Formula  Symmetry  Theory  Remark  Result
CaZrSb2  R3m  r2SCAN+rVV10  -  mean interband ε2 from 800 to 2500 nm 17
Sr4Zn2GaSi5  P-6m2, No. 187  r2SCAN meta-GGA  metallic, and in good metals electrons carry most of the heat  bulk over shear modulus 1.44; longitudinal sound speed 5.12 km/s; transverse sound speed 3.08 km/s; mean sound speed 3.40 km/s; Debye temperature 353 K; minimum lattice thermal conductivity 0.76 W/(m K)
Mo3Al8  C2/m  r2SCAN meta-GGA  -  resistivity times mean free path along worst axis 656 ×10⁻¹⁶ Ω m²
Sc3Ni6Ge2  Im-3m, No. 229  r2SCAN meta-GGA  -  reflectance (450 nm) 54 %; reflectance (550 nm) 62 %; reflectance (633 nm) 69 %; reflectance (650 nm) 69 %
ZnZrF6  R-3, No. 148  r2SCAN meta-GGA  -  electron mass (in the ab plane) 4.8 m_e; electron mass (along c) 5.6 m_e
Cs2CuCl2F4  I4/mmm, No. 139  r2SCAN shifted to the HSE06 gap  -  refractive index at 589 nm (across c) 1.61; refractive index at 589 nm (along c) 2.27
Co(OH)F  R3m, No. 160  r2SCAN+U+rVV10 shifted to the HSE06 gap  -  onset of direct absorption at 1 per μm 4.96 eV; theoretical onset above band gap 0.54 eV; onset of direct absorption at 10 per μm 6.23 eV; direct absorption at 589 nm 0.00 per μm; efficiency of an ideal solar cell 0.5 μm thick by direct absorption 0.0 %
TaNbFe2  P4/mmm, No. 123  r2SCAN meta-GGA  -  states at the Fermi level per eV per atom of its element (Ta 5d) 0.57; states at the Fermi level per eV per atom of its element (Nb 4d) 0.83; states at the Fermi level per eV per atom of its element (Fe 3d) 0.48